Calculations on substitutional S on the Ge site coordinated by 3 Ti and 4 Ge (site 6) in an amorphous Ti0.50(Si,Ge)0.50 contact layer on Si0.5Ge0.5 (sample 1) with r²SCAN (VASP, relaxed) yield a segregation energy with respect to a bulk site of -2.09 eV, an electron SBH shift of 0.164 eV and a dopant-induced volume change ΔV of 3.71 Å^3. Calculations on the As-for-Si substitution in layer 2 of wide a-Ti0.50(Si,Ge)0.50/Si0.5Ge0.5 interface sample 6 (site 3, NN: 2 Ge + 2 Si) with r²SCAN (VASP, relaxed) yield a segregation energy with respect to a bulk site of -0.756 eV, an electron SBH shift of -0.199 eV and a dopant-induced volume change ΔV of 3.72 Å^3. Calculations on Se for Si in the film (site 10, with 4 Ti and 4 Si as neighbours) at a contact of amorphous Ti0.50Si0.50 on Si, sample 6 with PET-MAD (a learned potential, unrelaxed) yield a segregation energy with respect to a bulk site of -0.95 eV. With r²SCAN (VASP, relaxed, spin orbit: False), we obtain for Si-site In at the junction of amorphous Ti0.50(Si,Ge)0.50 with Si0.5Ge0.5 (sample no. 9, layer 3, site no. 1, local environment: 2 Ge, 2 Si) a segregation energy with respect to a bulk site of -0.556 eV, an electron SBH shift of 0.507 eV and a dopant-induced volume change ΔV of 6.10 Å^3.